Calculated properties

compound	system	theory	remark	segregation energy from its most stable site in bulk Cu (negative if bound) [eV]
interstitial O at the asymmetric 52.2° grain boundary (3 -4 0)/(2 -11 10) (Σ75) in fcc Cu	site ranked 13 of 96 from the most stable by a learned potential, 1.04 solute atoms per nm²	PBEsol	not checked against measurements; may depend on the cell's size	-1.09